Computed values

We ran PET-OMat-S (machine-learned potential) on rhombohedral Al<sub>2</sub>RuBiO<sub>6</sub> (space group #146) and found that its compression modulus is 163 GPa.